Calculations on the reaction O-H* + Ru(acac)2(CO)2 → O-Ru(acac)(CO)2* + Hacac (Ru(acac)2(CO)2 = bis(acetylacetonato)dicarbonylruthenium) on a-SiO2 slab with 4.1 surface OH per nm² (1.45 nm² of surface per supercell) with ωB97M-V//r2SCAN+rVV10 (remark: r2SCAN+rVV10 missed its lab check on barriers; an approximate top, which may be no true saddle; crowded by its periodic images; one patch of a glass that a learned potential made; the saddle may be that of another motion; the slab has a lower form) yield a ΔE‡ (from the adsorbed state) of 1.16 eV and a transition-state energy referenced to the reactants at infinite separation of -0.23 eV.

With rev-vdW-DF2//r2SCAN+rVV10, we obtain for the etch step (*Ge)(*Si)(*SiCl)SiCl + HCl(g) → (*Ge)(*SiCl)SiCl2 + *SiH (HCl breaking the Si-Si back bond; Ge in place of one of the site's Si neighbours) on Cl-terminated Si(100)-(2×1) (one Cl per dimer atom) (simulation box with 1.18 nm² in-plane area) (remark: r2SCAN+rVV10 missed its lab check on barriers; a higher saddle may lie on the way) an intrinsic activation barrier (referenced to the adsorbed reactants) of 1.50 eV, a ΔE‡ measured from the separated reactants of 1.36 eV, a reverse barrier of 1.28 eV and an overall barrier height (largest energy of any state relative to any preceding state) of 1.50 eV.